gas-phase reaction Ti(N(CH3)2)4 + Si(OH)(NH2)3 → Ti(OSi(NH2)3)(N(CH3)2)3 + HN(CH3)2, second reactant: a molecular model of a silanol on nitride; surface modeled: silicon nitride by transition-state theory with Eckart tunneling on PW6B95-D3(BJ)//ωB97X-D3(BJ) (remark: not checked against measurements; overstated, as the saddle lies below the reactants) => log₁₀ of the rate coefficient in cm³ molecule⁻¹ s⁻¹ at 100 °C in the high-pressure limit -14.6, log₁₀ of the rate coefficient in cm³ molecule⁻¹ s⁻¹ at 200 °C in the high-pressure limit -15.2, log₁₀ of the rate coefficient in cm³ molecule⁻¹ s⁻¹ at 300 °C in the high-pressure limit -15.4, log₁₀ of the rate coefficient in cm³ molecule⁻¹ s⁻¹ at 400 °C in the high-pressure limit -15.6
the gas-phase reaction SiCl3(CH2CH2CH3) + cyclo[OSiH2OSiH2OSiH2OSiH2] → SiCl2(CH2CH2CH3)(OSiH2OSiH2OSiH2OSiH2Cl), second reactant: a molecular model of a siloxane ring of four Si; surface modeled: silica by transition-state theory with Eckart tunneling on PW6B95-D3(BJ)//ωB97X-D3(BJ) (remark: not checked against measurements; part of the path wasn't followed, so the barrier may be higher) => log₁₀ of the rate coefficient in cm³ molecule⁻¹ s⁻¹ at 100 °C in the high-pressure limit -31.0, log₁₀ of the rate coefficient in cm³ molecule⁻¹ s⁻¹ at 200 °C in the high-pressure limit -28.0, log₁₀ of the rate coefficient in cm³ molecule⁻¹ s⁻¹ at 300 °C in the high-pressure limit -26.0, log₁₀ of the rate coefficient in cm³ molecule⁻¹ s⁻¹ at 400 °C in the high-pressure limit -24.5
the gas-phase protolysis SiHCl3 + N2H4 → SiHCl2NHNH2 + HCl by transition-state theory with Eckart tunneling on r2SCAN-D4//ωB97X-D3(BJ) (remark: the same calculation in ωB97M-V missed its lab check on rates) => log₁₀ of the rate coefficient in cm³ molecule⁻¹ s⁻¹ at 100 °C in the high-pressure limit -18.4, log₁₀ of the rate coefficient in cm³ molecule⁻¹ s⁻¹ at 200 °C in the high-pressure limit -17.6, log₁₀ of the rate coefficient in cm³ molecule⁻¹ s⁻¹ at 300 °C in the high-pressure limit -17.0, log₁₀ of the rate coefficient in cm³ molecule⁻¹ s⁻¹ at 400 °C in the high-pressure limit -16.6
the gas-phase abstraction MoO2F2 + H → MoO2F + HF by transition-state theory with Eckart tunneling on ωB97M-V//ωB97X-D3(BJ) (remark: not checked against measurements) => log₁₀ of the rate coefficient in cm³ molecule⁻¹ s⁻¹ at 100 °C in the high-pressure limit -18.9, log₁₀ of the rate coefficient in cm³ molecule⁻¹ s⁻¹ at 200 °C in the high-pressure limit -17.1, log₁₀ of the rate coefficient in cm³ molecule⁻¹ s⁻¹ at 300 °C in the high-pressure limit -16.0, log₁₀ of the rate coefficient in cm³ molecule⁻¹ s⁻¹ at 400 °C in the high-pressure limit -15.2